DFT results

Crystal; Space group; System; Functional; ¹⁷O A-tensor eigenvalue of smallest magnitude [MHz]; ¹⁷O A-tensor eigenvalue of intermediate magnitude [MHz]; Oxygen-17 hyperfine interaction tensor eigenvalue farthest from zero [MHz]; Core-polarization contribution to the ¹⁷O isotropic hyperfine coupling constant [MHz]
bixbyite In2O3; Ia-3; Zn on In's site next to a vacancy of In, charge -1, spin 1/2, on the In site with 6 O at a mean 2.18 Å and the In site with 6 O at a mean 2.19 Å, about C1 symmetry, nucleus: O with 1 O at 1.31 Å and 1 In at 2.35 Å, 1.31 Å from the atom with the most spin; HSE06; 27.4; 32.8; -191; 61.0